Computed values

| formula | case | method | remark | Bader charge on Ga at the site of attack [e] | net atomic charge of the leaving O from Bader analysis [e] |
|---|---|---|---|---|---|
| non-crystalline InGaZnO4 | reaction Ga-O + HCl → Ga-Cl + H-O of one molecule with one Ga-O bond, at one 1.87 Å bond picked for a low transition state, with the attacked Ga bonded to 5 O, and the leaving O to 2 Ga and 1 Zn at angles of 115° and 123° to the bond, before the molecule comes | r2SCAN+rVV10 | a learned potential made the glass | 1.94 | -1.29 |